First-principles data

1. Dy<sub>4</sub>MgRh (F-43m): r2SCAN DOS at E<sub>F</sub> 0.88 per eV per atom
2. Gd2CoZnAs2O2 (P-4m2): r2SCAN electron eff. mass (ab plane) 0.83 mₑ, c-axis electron effective mass 1.2 mₑ